Crystal, Functional, Remark, Result, experimental value
P-6m2 MoC(10-10) on F-43m ZnSe(100), r2SCAN+rVV10 with HSE06 band edges, this method failed a lab check: a barrier's change between two metals on one substrate, Schottky barrier Φn 0.82 eV; Schottky barrier Φp 1.53 eV, -
"IrSi deposited on Si(001), with segregated Mg", r2SCAN with HSE06 band edges, this method failed its lab check, Schottky barrier Φn 0.65 eV; Schottky barrier Φp 0.47 eV, -
Y on 6H-SiC(0001), r2SCAN with HSE06 band edges, this method failed its lab check, Schottky barrier Φn 1.05 eV; Schottky barrier Φp 1.86 eV, -
P63/mcm Ti5Si3(10-10) on Cmcm MgTi2O5(001), r2SCAN+rVV10 with HSE06 band edges, this method failed a lab check: a barrier's change between two metals on one substrate, Schottky barrier Φn 0.53 eV; Schottky barrier Φp 3.92 eV, -
ErBi deposited on InAs(001), r2SCAN with HSE06 band edges, this method failed its lab check; 4f levels left out, Schottky barrier Φn -0.56 eV; Schottky barrier Φp 0.81 eV, -
a-Ti0.6Zr0.4O2 in contact with 3C-SiC, r2SCAN with hybrid band edges, a learned potential made the glass; this method failed its lab check, electron barrier height 1.123 eV; hole barrier height 1.625 eV, -
VAu2 deposited on 4H-SiC(0001), r2SCAN with HSE06 band edges, this method failed its lab check, Schottky barrier Φn 1.68 eV; Schottky barrier Φp 1.45 eV, -
Ag(111)/MgCO3(10−14) (calcite structure) interface, r2SCAN+rVV10 with HSE06 band edges, -, Schottky barrier Φn 2.73 eV, -
Ag(111)/SiC(11−20) (4H structure) interface, r2SCAN+rVV10 with HSE06 band edges, -, Schottky barrier Φn 1.63 eV, "Ag on SiC (6H): Schottky barrier for electrons 1.5 eV (n-type, interface layer suspected, C-V)"
Sr deposited on AlGaSb2(110), r2SCAN with HSE06 band edges, this method failed a lab check: a barrier's change between two contacts on one III–V crystal; this method failed a lab check: a barrier's change between two nitrides or other such compounds on Si or Ge, Schottky barrier Φn 0.34 eV; Schottky barrier Φp 0.51 eV, -
ScNiGa2 deposited on Si(110), r2SCAN with HSE06 band edges, this method failed its lab check, Schottky barrier Φn 0.30 eV; Schottky barrier Φp 0.82 eV, -
PbO(100) [Pbcm] covered by Cu3Au(111) [Pm-3m], r2SCAN+rVV10 with HSE06 band edges, this method failed a lab check: a barrier's change between two metals on one substrate, Schottky barrier Φn 0.93 eV; Schottky barrier Φp 1.97 eV, -